We ran HSE06 ΔSCF on r²SCAN geometries on a substitutional P impurity at the Si site neighboring an O-site vacancy in HfSiO4 (hafnium(IV) silicate) in #141 (charge -3, atom: P with 1 O at 1.71 Å and 2 Hf at 2.42 to 2.56 Å, part of the defect) (remark: such values missed their lab check, which had only other elements) and found that its P 2p core-level shift with respect to P_Si in the +1 charge state is -7.87 eV.